DFT results

M06-SX gives NbRuCu4 (No. 216) a density of states within about 0.2 eV of the Fermi level of 0.377 states/eV per atom. DFT (PBEsol) predicts that TaGe2 (Fddd) has a density of states within about 0.2 eV of the Fermi level of 0.381 states/eV per atom. r2SCAN meta-GGA gives AgCu (No. 166) a density of states within about 0.2 eV of the Fermi level of 0.273 states/eV per atom, a mean Fermi velocity of 12.81 10⁵ m/s, a Drude plasma energy (mean over directions) of 9.052 eV, a Drude plasma energy (in the basal plane) of 9.137 eV, a Drude plasma energy (along c) of 8.881 eV and a resistivity times mean free path, ρλ (mean over directions) of 7.786 10⁻¹⁶ Ω m². vdW-DF3-opt2 predicts that BaZn2GeAl (No. 107) (in the unit cell of BaZn2GeSi) has a density of states within about 0.2 eV of the Fermi level of 0.365 states/eV per atom. AM05 gives vanadium disilicide (No. 70) (-1.5% (100) biaxial strain, out-of-plane dimension fixed) a density of states within about 0.2 eV of the Fermi level of 0.498 states/eV per atom, an energy relative to the unstrained cell of 8.945 meV/atom and a mean in-plane stress, positive in tension of -7.980 GPa. DFT-LDA gives Nb4Ru2Mo3 (No. 164) a density of states within about 0.2 eV of the Fermi level of 0.663 states/eV per atom. GAM predicts that VRh (No. 65) (+1.6% [001] uniaxial strain) has a density of states within about 0.2 eV of the Fermi level of 1.052 states/eV per atom, a mean Fermi velocity of 2.190 10⁵ m/s, an energy relative to the unstrained cell of 3.108 meV/atom and a uniaxial stress, positive in tension of 4.757 GPa. DFT (PBEsol) gives Sn7C (P-43m) a density of states within about 0.2 eV of the Fermi level of 0.369 states/eV per atom. r2SCAN meta-GGA gives V3Al (P4/mmm) (-2.4% biaxial strain in the (100) plane, other dimensions held) a density of states within about 0.2 eV of the Fermi level of 0.701 states/eV per atom, a mean Fermi velocity of 2.937 10⁵ m/s, an energy relative to the unstrained cell of 19.94 meV/atom and a mean in-plane stress, positive in tension of -10.15 GPa. optB88-vdW predicts that GaInNAs (Pmn21) has a density of states within about 0.2 eV of the Fermi level of 0.029 states/eV per atom. r²SCAN+D3(BJ)-ATM predicts that CuGeAsTe (No. 160) has a density of states within about 0.2 eV of the Fermi level of 0.261 states/eV per atom and a mean Fermi velocity of 4.468 10⁵ m/s. SCAN gives W2Si3C5 (No. 156) a density of states within about 0.2 eV of the Fermi level of 0.335 states/eV per atom. rVV10 gives CrAu3 (No. 221) a density of states within about 0.2 eV of the Fermi level of 0.472 states/eV per atom, a mean Fermi velocity of 5.121 10⁵ m/s, a spin polarisation near the Fermi level of 3.46 %, a shear modulus (Hill average) of 22.79 GPa, a Young's modulus (Hill average) of 64.40 GPa and an elastic constant C11 of 143.6 GPa. MS2 gives TiZnGa2 (No. 123) a density of states within about 0.2 eV of the Fermi level of 0.272 states/eV per atom and a mean Fermi velocity of 7.067 10⁵ m/s. r2SCAN meta-GGA gives CaLuS2 (No. 123) a density of states within about 0.2 eV of the Fermi level of 0.267 states/eV per atom, a mean Fermi velocity of 8.416 10⁵ m/s, a shear modulus (Hill average) of 56.91 GPa, a Young's modulus (Hill average) of 139.8 GPa, an elastic constant C11 of 151.2 GPa and an elastic constant C12 of 80.26 GPa. DFT (PBEsol) gives Ge5S4Te (No. 119) a density of states within about 0.2 eV of the Fermi level of 0.368 states/eV per atom. HSE06 hybrid DFT predicts that Ta3Co (No. 123) has a density of states within about 0.2 eV of the Fermi level of 0.682 states/eV per atom, a mean Fermi velocity of 4.757 10⁵ m/s, a shear modulus (Hill average) of 59.34 GPa, a Young's modulus (Hill average) of 163.4 GPa, an elastic constant C11 of 296.1 GPa and an elastic constant C12 of 222.1 GPa. optB86b-vdW predicts that CaCuGa6 (No. 123) has a density of states within about 0.2 eV of the Fermi level of 0.206 states/eV per atom. AM05 predicts that YScPt (No. 129) has a density of states within about 0.2 eV of the Fermi level of 1.642 states/eV per atom. OFR2 gives Ti3ReAu2 (No. 123) a density of states within about 0.2 eV of the Fermi level of 0.735 states/eV per atom, a spin polarisation near the Fermi level of 15.05 % and a largest spin moment on one atom of 0.729 μB. DFT-LDA predicts that beta-LiAl (Fd-3m) (+2.25% biaxial strain in the (110) plane) has a density of states within about 0.2 eV of the Fermi level of 0.201 states/eV per atom and a mean Fermi velocity of 5.547 10⁵ m/s. HISS gives MgPt2In (No. 63) a density of states within about 0.2 eV of the Fermi level of 0.196 states/eV per atom. DFT (PBEsol) gives Ti2AlRh (P4/mmm) a density of states within about 0.2 eV of the Fermi level of 1.079 states/eV per atom, a mean Fermi velocity of 3.283 10⁵ m/s, a shear modulus (Hill average) of 33.49 GPa, a Young's modulus (Hill average) of 93.84 GPa, an elastic constant C11 of 164.0 GPa and an elastic constant C12 of 149.9 GPa. r²SCAN+rVV10 gives Y2Pt2Cu (No. 71) (remark: doubtful: the average over energy may be far from the value at the Fermi level itself, and can even change the other way) a density of states within about 0.2 eV of the Fermi level of 0.503 states/eV per atom.